Compound & Symmetry & System & Theory & Result & experimental value \\
\hline
NaNb3O8 & Pmmn & - & r²SCAN & Nb 4d PDOS per atom integrated over occupied states 2.5; centroid of the occupied Nb 4d PDOS (E$_{VBM}$ = 0) -3.26 eV; O 2p PDOS per atom integrated over occupied states 4.8; centroid of the occupied O 2p PDOS (E$_{VBM}$ = 0) -2.04 eV & - \\
PtSc$_3$O & Cmcm & - & r²SCAN & elastic constant C$_{11}$ 210 GPa; elastic constant C$_{12}$ 86.2 GPa; elastic constant C$_{13}$ 94.9 GPa; elastic constant C$_{22}$ 189 GPa; elastic constant C$_{23}$ 111 GPa; elastic constant C$_{33}$ 172 GPa & - \\
C$_5$H$_6$ClNO$_4$S$_2$ & P2$_1$/c & - & r2SCAN+rVV10 & calculated E$_g$^dir 4.28 eV & - \\
OsFr$_5$O$_6$ & C2/m & - & r2SCAN shifted to the HSE06 gap & calculated optical absorption onset relative to E$_g$ 0.09 eV; direct absorption onset at α = 10 μm⁻¹ 1.35 eV; optical absorption coefficient for vertical transitions at a wavelength of 589 nm 0.00 per μm; ideal solar cell efficiency η (thickness L = 0.5 μm, direct absorption) 17.7 % & - \\
Ga$_2$Ag$_2$TeSe$_3$ & C2 & - & r2SCAN+rVV10 shifted to the HSE06 gap & calculated optical absorption onset relative to E$_g$ 0.16 eV; direct absorption onset at α = 10 μm⁻¹ 2.64 eV; optical absorption coefficient for vertical transitions at a wavelength of 589 nm 5.1 per μm; ideal solar cell efficiency η (thickness L = 0.5 μm, direct absorption) 28.8 % & - \\
VCr$_2$I$_6$ & C2/m & - & r2SCAN+U+rVV10 & hole eff. mass (20° from bc-plane normal) 0.57 m₀; hole effective mass along the b axis 2.1 m₀; hole band mass in a direction inclined at 20° to [001] 4.0 m₀ & - \\
IrNiVTa & Pmmm & 193Ir Mössbauer spectrum & r²SCAN & δ$_{IS}$ (Ir, rel. to Ir metal) 1.63 mm/s & - \\
Sn$_4$ZnBa & Cmcm & - & r²SCAN & reflectance trough wavelength 450 nm; reflectivity at the dip 57 % & - \\
ZnNb$_2$Ti & P4/mmm & - & r²SCAN & R(450 nm) 56 %; R(550 nm) 57 %; R(633 nm) 58 %; R(650 nm) 59 % & - \\
MnGa2O4 & Fd-3m & - & r2SCAN+U & G 69.5 GPa; Young modulus 185 GPa; Poisson's ratio (μ) 0.33; density ρ 5.68 g/cm^3; B 185 GPa; universal anisotropy factor A$_U$ 0.75 & - \\
Ba5LaSe6 & C2/m & - & r2SCAN+rVV10 & elastic constant C$_{11}$ 78.0 GPa; elastic constant C$_{12}$ 24.2 GPa; elastic constant C$_{13}$ 34.1 GPa; elastic constant C$_{22}$ 78.3 GPa; elastic constant C$_{23}$ 34.1 GPa; elastic constant C$_{33}$ 68.0 GPa & - \\
NpHgNaCl$_6$ & P312 & - & r2SCAN+rVV10 & μ$_{0M}$ 0.19 T & - \\
CuRuLa$_4$ & C2/c & - & r²SCAN & plasma frequency 1.99 eV; root-mean-square Fermi velocity 2.13 ×10⁵ m/s; interconnect figure of merit ρλ 28.6 ×10⁻¹⁶ Ω m²; smallest principal plasma frequency 1.63 eV; largest principal plasma frequency 2.29 eV; figure of merit ρλ along the optimal transport axis 22.7 ×10⁻¹⁶ Ω m² & - \\
C7H5F2NO2 & P212121 & - & r2SCAN+rVV10 & conduction-band effective mass 6.60 m₀ & - \\
CoFeY$_2$ & R3m & - & r2SCAN+rVV10 & density of states at the Fermi level 0.40 per eV per atom & - \\
UO2(HSO4)2 & P21/c & - & r2SCAN shifted to the HSE06 gap & direct absorption onset at α = 1 μm⁻¹ 4.87 eV; calculated optical absorption onset relative to E$_g$ 0.03 eV; direct absorption onset at α = 10 μm⁻¹ 5.17 eV; optical absorption coefficient for vertical transitions at a wavelength of 589 nm 0.00 per μm; ideal solar cell efficiency η (thickness L = 0.5 μm, direct absorption) 0.0 % & - \\
PuAc$_3$Na$_4$S$_8$ & R-3m & - & r2SCAN+rVV10 & S 3p PDOS per atom integrated over occupied states 4.8; centroid of the occupied S 3p PDOS (E$_{VBM}$ = 0) -2.43 eV & - \\
CdNdCsTe$_3$ & Cmcm & - & r2SCAN+rVV10 & G 13.0 GPa; Young modulus 32.2 GPa; Poisson's ratio (μ) 0.24; density ρ 5.58 g/cm^3; B 19.3 GPa; universal anisotropy factor A$_U$ 1.4 & density = 5.596 g/cm³ (orthorhombic, X-ray density) \\
NbScEu$_2$O$_7$ & Imma & - & r²SCAN & depth of the opposite-spin VBM below the overall VBM 0.43 eV; opposite-spin CBM relative to the overall CBM 2.71 eV & - \\
BiLi$_3$O$_3$ & P-1 & - & r²SCAN & electron effective mass along an axis tilted 4 degrees from [10−1] 1.1 m₀; electron effective mass along an axis tilted 16 degrees from [01−1] 1.7 m₀; electron effective mass along an axis tilted 11 degrees from [110] 4.8 m₀ & - \\
MoUB$_4$ & Pbam & - & r²SCAN & net magnetic moment μ 0.0 μB per atom & - \\
HfCrCuS$_4$ & P2 & - & r²SCAN & valence-band separation E$_{v1}$ − E$_{v2}$ within the VBM spin channel 0.05 eV & - \\
C$_{12}$H$_{20}$Ge$_2$O$_2$ & P2$_1$/c & - & r2SCAN+rVV10 & hole eff. mass (a direction) 0.89 m₀ & - \\
Pt$_5$MnAs & P4/mmm & - & r²SCAN & Mn-site V$_{zz}$ -0.05 ×10²¹ V/m²; η of the EFG at Mn 0.00; magnitude of C$_Q$(Mn) 0.423 MHz; highest nuclear quadrupole resonance frequency of manganese 0.127 MHz; As-site V$_{zz}$ 2.94 ×10²¹ V/m²; η of the EFG at As 0.00 & - \\